Simulation summary

formula; symmetry; theory; compression modulus [GPa]
Ba4Zn3Ga; Pmm2; r²SCAN; 24
Fe6Ga2B; Fm-3m; r²SCAN; 152
Ho2Re2C3; C2/m; PBEsol; 192
potassium uranate; I4/mmm; r²SCAN; 67
Na2ZnO2; P21/c; r²SCAN; 68
TiW2Ge6; C222; r²SCAN; 166
Zr3Ni4As4; Immm; r²SCAN; 160
Ba2NpO5; C2/c; r²SCAN; 91
Lu2ZrO5; P-1; r²SCAN; 162
Hf2CuGa3; Cm; r²SCAN; 135
K3GaTe3; P21/c; r²SCAN; 15
Li4Mn3O8; C2/m; r²SCAN+U; 115